Relaxed structures from a DFT study of Ni on Si's site at the Frank partial of vacancy type in Si (Fd-3m)

They can include metastable forms and reference structures, such as a clean host or a free molecule. Learned potentials proposed many of the starting structures, and made any amorphous part.

The defect in the dipole's cell (NiSi615, charge -2), relaxed in r2SCAN:
616
Lattice="21.269 -20.057 -2.2998 19.0102 20.057 1.6686 0 0 15.3992" pbc="T T T"
Si 34.008 -6.034 -0.567
Si 34.001 -3.633 -0.576
Si 29.542 -3.104 -0.572
Si 36.24 -2.784 -0.596
Si 36.219 -0.388 -0.604
Si 31.831 -7.038 -0.53
Si 22.982 -13.387 -0.355
Si 23.016 -11.035 -0.362
Si 29.701 -10.594 -0.44
Si 25.243 -10.161 -0.392
Si 25.279 -7.804 -0.395
Si 20.732 -7.296 -0.356
Si 27.463 -6.795 -0.437
Si 20.732 -4.989 -0.357
Si 27.486 -4.424 -0.408
Si 22.93 -4.213 -0.361
Si 18.616 -1.137 -0.373
Si 18.413 -17.28 -0.324
Si 20.689 -16.528 -0.336
Si 20.725 -14.177 -0.333
Si 16.168 -13.318 -0.293
Si 16.191 -10.957 -0.289
Si 18.471 -10.339 -0.325
Si 18.494 -8.021 -0.335
Si 14.014 -6.878 -0.291
Si 14.036 -4.544 -0.329
Si 16.343 -4.166 -0.345
Si 22.804 -1.93 -0.302
Si 11.752 -9.714 -0.189
Si 11.725 -7.326 -0.16
Si 24.925 -1.143 -0.196
Si 24.834 1.133 -0.177
Si 7.351 -6.055 -0.079
Si 7.385 -3.637 -0.038
Si 9.656 -2.887 -0.044
Si 0.549 0.39 0.034
Si 2.801 -0.382 0.052
Si 7.305 0.438 0.136
Si 9.543 -0.349 0.246
Si 27.088 1.365 0.152
Si 30.375 0.438 1.205
Si 32.842 -2.847 1.345
Si 13.187 -1.367 1.274
Si 32.7 -0.41 1.275
Si 39.67 -0.38 1.317
Si 37.415 0.391 1.301
Si 30.682 -6.297 1.394
Si 30.67 -3.859 1.374
Si 15.467 -1.138 1.428
Si 30.574 2.93 1.389
Si 32.848 3.668 1.381
Si 32.905 6.082 1.419
Si 26.358 -13.256 1.542
Si 26.385 -10.88 1.529
Si 28.563 -9.876 1.49
Si 28.589 -7.487 1.484
Si 24.119 -7.132 1.536
Si 24.144 -4.806 1.544
Si 26.303 -3.79 1.512
Si 15.442 1.127 1.526
Si 28.546 7.351 1.494
Si 28.514 9.737 1.524
Si 21.844 -17.289 1.585
Si 24.105 -16.491 1.576
Si 17.299 -14.129 1.622
Si 24.129 -14.128 1.566
Si 19.578 -13.426 1.596
Si 19.613 -11.086 1.595
Si 21.866 -10.317 1.567
Si 15.104 -10.088 1.644
Si 21.896 -7.984 1.562
Si 15.106 -7.745 1.629
Si 17.396 -7.236 1.593
Si 17.424 -4.939 1.58
Si 19.644 -4.222 1.572
Si 12.964 -3.653 1.595
Si 19.639 -1.917 1.56
Si 26.442 -1.477 1.563
Si 21.787 -1.154 1.614
Si 17.553 1.945 1.6
Si 23.966 4.165 1.649
Si 26.272 4.549 1.647
Si 26.261 6.885 1.617
Si 24.076 10.977 1.619
Si 24.086 13.339 1.63
Si 12.832 -10.639 1.72
Si 21.747 1.147 1.678
Si 17.362 4.224 1.677
Si 12.771 4.419 1.74
Si 19.563 4.999 1.664
Si 19.547 7.307 1.675
Si 14.985 7.806 1.717
Si 21.786 8.032 1.652
Si 15.011 10.167 1.723
Si 21.794 10.352 1.652
Si 17.24 11.042 1.692
Si 17.264 13.396 1.694
Si 19.521 14.186 1.67
Si 19.546 16.537 1.681
Si 21.822 17.291 1.67
Si 8.407 -6.999 1.829
Si 10.652 -6.369 1.791
Si 10.659 -3.95 1.838
Ni 28.025 0.172 1.833
Si 23.902 1.89 1.761
Si 12.794 6.798 1.758
Si 10.549 10.61 1.781
Si 3.965 -3.553 1.918
Si 6.237 -2.803 1.905
Si 10.688 3.144 1.936
Si 6.22 3.66 1.94
Si 6.23 6.055 1.915
Si 8.409 7.058 1.882
Si 6.184 -0.39 2.035
Si 3.944 0.406 1.988
Si 3.982 2.799 1.951
Si 10.564 0.678 2.228
Si 12.609 -0.118 3.14
Si 36.247 -2.786 3.243
Si 29.491 -0.692 3.197
Si 36.249 -0.391 3.199
Si 33.991 0.395 3.155
Si 31.835 -7.045 3.309
Si 34.012 -6.041 3.275
Si 34.01 -3.644 3.254
Si 29.549 -3.144 3.331
Si 33.993 2.815 3.284
Si 36.268 3.561 3.274
Si 29.701 -10.595 3.409
Si 27.457 -6.792 3.422
Si 27.476 -4.421 3.419
Si 16.469 -1.898 3.374
Si 25.062 -1.142 3.441
Si 14.229 1.583 3.444
Si 29.616 3.997 3.353
Si 29.621 6.403 3.398
Si 31.861 7.032 3.36
Si 18.416 -17.28 3.522
Si 20.692 -16.527 3.512
Si 20.726 -14.176 3.516
Si 22.983 -13.386 3.494
Si 23.017 -11.034 3.488
Si 18.475 -10.335 3.525
Si 25.244 -10.161 3.46
Si 18.502 -8.014 3.514
Si 25.277 -7.804 3.456
Si 20.742 -7.286 3.49
Si 20.75 -4.976 3.491
Si 14.037 -4.544 3.521
Si 16.343 -4.166 3.503
Si 22.953 -4.196 3.472
Si 22.903 -1.906 3.497
Si 18.615 -1.138 3.47
Si 18.568 1.162 3.527
Si 25.177 7.766 3.542
Si 25.167 10.111 3.535
Si 27.439 10.669 3.466
Si 16.172 -13.32 3.557
Si 16.194 -10.956 3.561
Si 14.015 -6.878 3.559
Si 25.08 1.12 3.616
Si 20.715 1.927 3.582
Si 27.333 3.616 3.575
Si 13.973 3.867 3.639
Si 20.664 4.234 3.582
Si 16.163 4.818 3.611
Si 22.884 4.948 3.567
Si 16.154 7.145 3.632
Si 22.889 7.248 3.572
Si 18.382 7.992 3.604
Si 18.394 10.326 3.61
Si 20.649 11.096 3.582
Si 13.886 13.268 3.648
Si 20.671 13.436 3.589
Si 16.115 14.139 3.622
Si 22.949 14.14 3.563
Si 16.129 16.504 3.62
Si 18.39 17.299 3.608
Si 11.753 -9.712 3.662
Si 11.725 -7.324 3.691
Si 27.424 1.274 3.672
Si 11.657 7.495 3.696
Si 11.688 9.886 3.696
Si 13.868 10.889 3.653
Si 7.351 -6.054 3.77
Si 7.384 -3.636 3.812
Si 9.655 -2.887 3.805
Si 9.55 6.324 3.806
Si 2.801 -0.382 3.9
Si 0.549 0.39 3.879
Si 7.357 2.875 3.868
Si 9.54 3.892 3.855
Si 7.304 0.438 3.986
Si 9.542 -0.349 4.096
Si 30.733 0.341 5.001
Si 13.185 -1.367 5.122
Si 32.957 -0.437 5.098
Si 37.413 0.391 5.137
Si 30.718 -3.914 5.218
Si 32.891 -2.873 5.19
Si 39.669 -0.379 5.161
Si 30.603 2.894 5.233
Si 32.866 3.653 5.231
Si 28.565 -9.88 5.342
Si 28.597 -7.492 5.333
Si 30.709 -6.333 5.252
Si 15.464 -1.138 5.274
Si 32.909 6.075 5.268
Si 28.55 7.355 5.343
Si 21.845 -17.289 5.435
Si 24.105 -16.491 5.426
Si 24.129 -14.128 5.416
Si 19.584 -13.422 5.446
Si 26.358 -13.257 5.393
Si 19.616 -11.082 5.445
Si 26.386 -10.881 5.379
Si 21.87 -10.311 5.417
Si 21.896 -7.977 5.413
Si 17.398 -7.235 5.441
Si 24.121 -7.127 5.388
Si 17.427 -4.936 5.427
Si 24.131 -4.798 5.397
Si 19.649 -4.219 5.416
Si 26.318 -3.841 5.381
Si 12.963 -3.653 5.444
Si 19.674 -1.913 5.383
Si 21.835 -1.154 5.414
Si 15.44 1.128 5.373
Si 17.55 1.946 5.441
Si 28.516 9.741 5.375
Si 17.307 -14.125 5.473
Si 15.103 -10.092 5.494
Si 15.107 -7.746 5.478
Si 26.124 -1.538 5.48
Si 21.805 1.148 5.477
Si 23.982 1.876 5.513
Si 17.362 4.225 5.523
Si 23.968 4.159 5.483
Si 26.264 4.553 5.477
Si 19.564 5 5.507
Si 26.266 6.891 5.458
Si 19.546 7.308 5.522
Si 21.785 8.034 5.497
Si 21.794 10.353 5.5
Si 17.24 11.042 5.54
Si 24.075 10.978 5.467
Si 24.085 13.34 5.479
Si 17.264 13.396 5.541
Si 19.521 14.186 5.519
Si 19.546 16.537 5.528
Si 21.821 17.291 5.518
Si 12.829 -10.645 5.568
Si 10.651 -6.368 5.641
Si 12.77 4.42 5.589
Si 12.793 6.798 5.607
Si 14.984 7.807 5.565
Si 15.011 10.168 5.571
Si 10.55 10.605 5.627
Si 8.406 -6.998 5.68
Si 10.658 -3.949 5.688
Si 8.409 7.057 5.732
Si 3.964 -3.552 5.767
Si 6.237 -2.803 5.754
Si 27.716 0.201 5.84
Si 3.944 0.406 5.837
Si 3.982 2.799 5.801
Si 10.687 3.144 5.786
Si 6.22 3.66 5.79
Si 6.23 6.054 5.764
Si 6.184 -0.389 5.885
Si 10.563 0.677 6.079
Si 29.691 -0.663 6.865
Si 12.609 -0.119 6.989
Si 34.072 0.401 7.034
Si 34.023 -6.049 7.13
Si 34.031 -3.653 7.113
Si 29.581 -3.135 7.125
Si 36.265 -2.789 7.098
Si 36.303 -0.394 7.07
Si 34.014 2.818 7.139
Si 36.283 3.567 7.126
Si 31.85 -7.062 7.169
Si 16.483 -1.896 7.21
Si 29.612 3.968 7.196
Si 29.615 6.389 7.244
Si 31.857 7.022 7.208
Si 22.985 -13.383 7.345
Si 23.019 -11.031 7.338
Si 29.703 -10.598 7.26
Si 25.247 -10.157 7.309
Si 25.282 -7.797 7.307
Si 20.734 -7.292 7.342
Si 27.47 -6.791 7.272
Si 20.734 -4.984 7.342
Si 27.502 -4.414 7.286
Si 22.935 -4.208 7.33
Si 18.634 -1.138 7.297
Si 14.228 1.583 7.292
Si 27.438 10.671 7.316
Si 18.423 -17.277 7.377
Si 20.697 -16.525 7.364
Si 20.729 -14.174 7.367
Si 16.172 -13.323 7.407
Si 16.191 -10.959 7.411
Si 18.473 -10.339 7.375
Si 18.495 -8.019 7.364
Si 14.016 -6.877 7.408
Si 14.038 -4.543 7.37
Si 16.346 -4.164 7.35
Si 22.789 -1.925 7.376
Si 24.902 -1.105 7.409
Si 18.591 1.164 7.351
Si 20.745 1.926 7.39
Si 27.308 3.679 7.424
Si 20.662 4.233 7.424
Si 22.88 4.943 7.405
Si 22.89 7.245 7.412
Si 25.176 7.77 7.385
Si 25.165 10.114 7.383
Si 20.648 11.097 7.43
Si 20.67 13.436 7.438
Si 22.948 14.142 7.412
Si 11.752 -9.714 7.51
Si 11.725 -7.325 7.54
Si 24.854 1.16 7.537
Si 13.973 3.867 7.488
Si 16.163 4.818 7.458
Si 16.154 7.145 7.481
Si 11.658 7.494 7.546
Si 18.381 7.993 7.452
Si 11.689 9.885 7.545
Si 18.393 10.326 7.459
Si 13.869 10.888 7.503
Si 13.888 13.267 7.495
Si 16.117 14.138 7.47
Si 16.132 16.503 7.465
Si 18.393 17.299 7.456
Si 7.35 -6.053 7.62
Si 7.383 -3.635 7.662
Si 9.654 -2.886 7.655
Si 2.799 -0.382 7.749
Si 0.547 0.39 7.727
Si 27.128 1.389 7.739
Si 7.357 2.875 7.719
Si 9.541 3.891 7.705
Si 9.551 6.323 7.656
Si 7.303 0.438 7.837
Si 9.542 -0.348 7.947
Si 30.716 0.356 8.83
Si 32.952 -0.423 8.934
Si 32.897 -2.862 9.035
Si 13.198 -1.367 8.968
Si 39.686 -0.38 9.021
Si 37.441 0.394 9.006
Si 30.708 -6.316 9.09
Si 30.717 -3.882 9.055
Si 15.48 -1.138 9.117
Si 30.601 2.9 9.087
Si 32.87 3.651 9.082
Si 32.908 6.072 9.117
Si 26.359 -13.256 9.242
Si 26.387 -10.879 9.229
Si 28.568 -9.878 9.191
Si 28.602 -7.488 9.186
Si 24.118 -7.133 9.239
Si 24.12 -4.805 9.25
Si 26.308 -3.854 9.231
Si 19.622 -1.917 9.246
Si 15.453 1.128 9.211
Si 28.546 7.35 9.192
Si 28.515 9.739 9.223
Si 21.844 -17.289 9.288
Si 24.105 -16.491 9.277
Si 17.304 -14.126 9.324
Si 24.13 -14.127 9.267
Si 19.582 -13.423 9.297
Si 19.614 -11.083 9.295
Si 21.868 -10.314 9.267
Si 15.099 -10.095 9.344
Si 21.892 -7.98 9.263
Si 15.102 -7.75 9.328
Si 17.391 -7.24 9.291
Si 17.419 -4.941 9.277
Si 19.638 -4.224 9.269
Si 12.965 -3.652 9.293
Si 21.765 -1.148 9.296
Si 17.566 1.944 9.274
Si 23.941 4.188 9.344
Si 26.243 4.576 9.34
Si 26.255 6.908 9.311
Si 21.786 8.03 9.342
Si 21.793 10.351 9.347
Si 24.073 10.981 9.315
Si 24.084 13.342 9.328
Si 12.826 -10.648 9.418
Si 26.073 -1.562 9.366
Si 21.701 1.152 9.355
Si 23.84 1.918 9.437
Si 17.362 4.222 9.369
Si 12.772 4.419 9.439
Si 19.562 4.998 9.354
Si 19.546 7.306 9.369
Si 14.986 7.806 9.416
Si 15.012 10.167 9.422
Si 17.241 11.042 9.39
Si 17.265 13.396 9.391
Si 19.522 14.186 9.369
Si 19.546 16.537 9.378
Si 21.822 17.291 9.368
Si 8.407 -6.997 9.528
Si 10.652 -6.367 9.49
Si 10.66 -3.948 9.537
Si 12.795 6.798 9.457
Si 10.557 10.593 9.484
Si 3.963 -3.552 9.618
Si 6.236 -2.803 9.605
Si 10.69 3.143 9.635
Si 6.219 3.659 9.641
Si 6.23 6.053 9.615
Si 8.41 7.054 9.583
Si 6.18 -0.389 9.736
Si 27.679 0.143 9.729
Si 3.937 0.405 9.69
Si 3.981 2.799 9.651
Si 10.571 0.676 9.928
Si 29.694 -0.66 10.699
Si 12.622 -0.117 10.835
Si 36.26 -2.786 10.948
Si 36.292 -0.391 10.92
Si 34.056 0.403 10.889
Si 31.843 -7.046 11.016
Si 34.02 -6.042 10.98
Si 34.024 -3.644 10.966
Si 29.574 -3.131 10.971
Si 34.009 2.819 10.995
Si 36.28 3.566 10.977
Si 29.602 3.969 11.05
Si 29.705 -10.598 11.109
Si 27.469 -6.789 11.121
Si 27.495 -4.41 11.139
Si 16.468 -1.898 11.071
Si 14.246 1.583 11.137
Si 29.61 6.388 11.094
Si 31.853 7.019 11.058
Si 18.413 -17.279 11.23
Si 20.69 -16.527 11.215
Si 20.726 -14.176 11.218
Si 22.983 -13.385 11.195
Si 23.018 -11.032 11.188
Si 18.47 -10.341 11.225
Si 25.246 -10.158 11.159
Si 18.491 -8.022 11.214
Si 25.28 -7.798 11.157
Si 20.729 -7.296 11.192
Si 20.728 -4.989 11.193
Si 14.035 -4.545 11.22
Si 16.341 -4.167 11.202
Si 22.927 -4.212 11.185
Si 22.753 -1.931 11.233
Si 18.614 -1.137 11.17
Si 18.545 1.163 11.217
Si 25.167 7.779 11.24
Si 25.162 10.121 11.232
Si 27.438 10.671 11.165
Si 16.167 -13.324 11.257
Si 16.188 -10.961 11.261
Si 14.013 -6.88 11.258
Si 24.859 -1.111 11.283
Si 20.685 1.932 11.274
Si 27.295 3.681 11.269
Si 13.976 3.865 11.337
Si 20.648 4.239 11.279
Si 16.167 4.815 11.309
Si 22.864 4.959 11.272
Si 16.156 7.144 11.331
Si 22.881 7.257 11.269
Si 18.384 7.99 11.303
Si 18.394 10.325 11.309
Si 20.649 11.094 11.281
Si 20.669 13.435 11.288
Si 16.121 14.137 11.324
Si 22.947 14.14 11.264
Si 16.139 16.501 11.322
Si 18.398 17.299 11.309
Si 11.75 -9.715 11.36
Si 11.723 -7.327 11.389
Si 24.814 1.156 11.387
Si 11.66 7.49 11.399
Si 11.693 9.879 11.401
Si 13.872 10.886 11.356
Si 13.894 13.264 11.352
Si 7.351 -6.055 11.47
Si 7.384 -3.636 11.511
Si 9.656 -2.887 11.505
Si 9.553 6.32 11.506
Si 2.796 -0.382 11.608
Si 0.542 0.39 11.593
Si 27.085 1.394 11.586
Si 7.358 2.874 11.568
Si 9.542 3.889 11.554
Si 7.305 0.437 11.684
Si 9.544 -0.349 11.794
Si 30.681 0.37 12.692
Si 13.19 -1.365 12.821
Si 32.917 -0.413 12.787
Si 30.699 -6.305 12.94
Si 30.699 -3.869 12.917
Si 32.88 -2.853 12.885
Si 39.657 -0.379 12.881
Si 37.395 0.392 12.876
Si 30.589 2.906 12.942
Si 32.858 3.652 12.933
Si 28.567 -9.88 13.037
Si 28.601 -7.492 13.033
Si 15.47 -1.138 12.977
Si 32.904 6.071 12.968
Si 28.54 7.351 13.042
Si 21.844 -17.289 13.137
Si 24.105 -16.491 13.126
Si 24.129 -14.128 13.116
Si 19.577 -13.426 13.146
Si 26.358 -13.257 13.091
Si 19.612 -11.086 13.145
Si 26.387 -10.881 13.078
Si 21.866 -10.315 13.117
Si 21.891 -7.982 13.113
Si 17.391 -7.24 13.142
Si 24.116 -7.131 13.088
Si 17.418 -4.942 13.128
Si 24.122 -4.803 13.102
Si 19.636 -4.225 13.122
Si 26.307 -3.841 13.084
Si 12.964 -3.651 13.143
Si 19.63 -1.918 13.108
Si 15.444 1.128 13.076
Si 28.512 9.738 13.071
Si 17.298 -14.129 13.175
Si 15.097 -10.095 13.193
Si 15.101 -7.75 13.178
Si 26.048 -1.551 13.224
Si 21.776 -1.152 13.172
Si 21.692 1.148 13.208
Si 17.554 1.945 13.15
Si 17.361 4.224 13.226
Si 23.936 4.18 13.193
Si 26.235 4.578 13.192
Si 19.562 5 13.215
Si 26.25 6.906 13.156
Si 19.545 7.308 13.224
Si 21.784 8.034 13.203
Si 21.793 10.354 13.201
Si 17.242 11.041 13.242
Si 24.074 10.978 13.169
Si 24.085 13.34 13.18
Si 17.264 13.395 13.246
Si 19.522 14.185 13.221
Si 19.546 16.537 13.233
Si 21.821 17.291 13.221
Si 12.824 -10.649 13.267
Si 10.652 -6.369 13.34
Si 23.828 1.907 13.301
Si 12.773 4.416 13.29
Si 12.796 6.795 13.309
Si 14.987 7.804 13.267
Si 15.012 10.166 13.275
Si 10.554 10.603 13.33
Si 8.407 -6.999 13.378
Si 10.659 -3.949 13.387
Si 8.411 7.054 13.431
Si 3.965 -3.553 13.468
Si 6.238 -2.803 13.455
Si 3.946 0.405 13.539
Si 3.983 2.799 13.501
Si 10.689 3.143 13.486
Si 6.22 3.659 13.49
Si 6.231 6.054 13.464
Si 6.186 -0.39 13.585
Si 27.602 0.194 13.593
Si 10.565 0.676 13.778
Si 29.6 -0.638 14.545
Si 12.611 -0.12 14.69
Si 33.945 0.397 14.791
Si 33.988 2.818 14.85
Si 36.266 3.561 14.827
Si 16.47 -1.897 14.924
Si 29.57 3.97 14.896
Si 29.602 6.385 14.942
Si 31.846 7.019 14.907
Si 14.231 1.582 14.996
Si 27.439 10.669 15.016
Si 18.567 1.164 15.081
Si 20.714 1.928 15.145
Si 27.266 3.632 15.098
Si 20.659 4.235 15.135
Si 22.878 4.95 15.131
Si 22.887 7.249 15.123
Si 25.175 7.766 15.097
Si 25.166 10.111 15.086
Si 20.649 11.096 15.133
Si 20.671 13.435 15.14
Si 22.949 14.14 15.114
Si 13.974 3.865 15.19
Si 16.164 4.816 15.162
Si 16.155 7.144 15.183
Si 11.658 7.495 15.247
Si 18.382 7.991 15.156
Si 11.689 9.887 15.249
Si 18.395 10.325 15.161
Si 13.868 10.891 15.206
Si 13.885 13.271 15.205
Si 16.115 14.14 15.175
Si 16.128 16.506 15.177
Si 18.389 17.3 15.162
Si 7.358 2.875 15.418
Si 9.542 3.891 15.404
Si 9.552 6.323 15.356
